{"formula": "Mo2ReTi5", "sg": "Pmm2, #25", "xc": "r²SCAN+SOC", "calculated band gap [eV]": 0.00}
{"formula": "Bi2Ge2MgPt7", "sg": "Fmmm, #69", "xc": "SCAN", "density of states within about 0.4 eV of the Fermi level [states/eV per atom]": 0.520}
{"formula": "Ge2Se10Sn3", "sg": "P-1, #2", "case": "neutral Ge-on-Sn antisite (site 2 of 2), 30-atom cell", "xc": "PBE0-1/3", "calculated widest gap near the Fermi level [eV]": 1.835, "calculated gap between filled and empty levels [eV]": 1.835}
{"formula": "MnNb14W", "sg": "P4/mmm, #123", "case": "neutral Nb vacancy (site 2 of 5), 32-atom cell", "xc": "r2SCAN meta-GGA", "mean outward shift of the defect site's first shell of neighbours [Å]": -0.108, "largest shift of a host atom [Å]": 0.113}
{"formula": "Li2NbO3", "sg": "C2/m, #12", "case": "(010) surface, 8.8 Å film", "xc": "r2SCAN meta-GGA", "surface energy [J/m2]": 1.76}
{"formula": "CaCoGe2Ni", "sg": "I-4m2, #119", "case": "Ir dopant on a Co site, 1 in 5", "xc": "PET-OMat-S (machine-learned potential)", "substitution energy [eV]": -0.47}
{"formula": "Ba2O5Ti2", "sg": "P4/mmm, #123", "xc": "DFT-LDA", "density of states within about 0.4 eV of the Fermi level [states/eV per atom]": 0.391}
{"formula": "Pd3Cu", "case": "(0001) film, about 9 Å thick, with Au for the outermost Cu", "xc": "AM05", "work function [eV]": 5.37}
{"formula": "Ir5Ta", "sg": "Cmmm, #65", "case": "(010) surface, 11.6 Å film", "xc": "PET-OMat-S (machine-learned potential)", "surface energy [J/m2]": 2.44}
{"formula": "TaW5Mo", "sg": "Fmm2", "xc": "MACE-MPA-0 (machine-learned potential)", "formation energy [eV/atom]": -0.03}
{"formula": "Se5Ta2Te3W2", "sg": "P1, #1", "case": "neutral W vacancy (next to 3 Se and 3 Te), 24-atom cell", "xc": "optB88-vdW", "density of states within about 0.4 eV of the Fermi level [states/eV per atom]": 0.395}
{"formula": "Lu3Ni2Ru4Y3", "sg": "I4/mmm, #139", "xc": "DFT (PBEsol)", "bulk modulus [GPa]": 120}
{"formula": "AlGa4PSb4", "sg": "Imm2, #44", "case": "(100) surface, 4.2 Å film", "xc": "DFT (PBEsol)", "surface energy [J/m2]": 0.52}
{"formula": "AgBaBi", "sg": "P4/nmm, #129", "case": "(100) surface, 10.0 Å film", "xc": "HSE06 hybrid DFT", "ionization energy [eV]": 3.24}
{"formula": "K2PtCl6-type Cl6K2Ti", "case": "(111) surface, 22.5 Å film", "xc": "HISS", "calculated band gap [eV]": 4.17}
{"formula": "Pd4GeSi3", "sg": "Pm", "case": "Ni substituting for Si (site 3 of 3), 1 in 12", "xc": "r²SCAN+rVV10", "substitution energy [eV]": 0.55}
{"formula": "layered perovskite MoO4Sr2", "sg": "I4/mmm, #139", "xc": "AM05", "density of states within about 0.4 eV of the Fermi level [states/eV per atom]": 0.366}
{"formula": "Ta2Re2W3", "sg": "Cm", "xc": "PET-OMAD-S (machine-learned potential)", "bulk modulus [GPa]": 281}
{"formula": "AgIn2Sc3", "sg": "P4/mmm, #123", "xc": "DFT (PBEsol)", "bulk modulus [GPa]": 79}
{"formula": "InSnBi", "sg": "I4mm", "case": "(100) surface, 5.4 Å film", "xc": "HSEsol", "remark": "doubtful", "work function [eV]": 3.89}
{"formula": "ZrTiNb2N4", "sg": "P3m1", "case": "neutral Ti vacancy, 32-atom cell", "xc": "HSE06 hybrid DFT", "density of states within about 0.4 eV of the Fermi level [states/eV per atom]": 0.250}
{"formula": "C4HfNb2V", "sg": "I4/mmm, #139", "case": "(100) surface, 4.4 Å film", "xc": "r2SCAN meta-GGA", "mean distance to the nearest neighbour [Å]": 2.097, "distance between the film's outermost nuclei [Å]": 2.451, "shortest distance between two atoms [Å]": 1.966}
{"formula": "C5NbSi4", "sg": "I-4m2, #119", "xc": "r2SCAN meta-GGA", "lattice constant a [Å]": 3.124, "lattice constant c [Å]": 22.81}
{"formula": "Al2Ga3P4Sb", "sg": "R3m, #160", "xc": "MACE-MPA-0 (machine-learned potential)", "remark": "without LO-TO splitting", "highest zone-center phonon frequency [cm-1]": 428}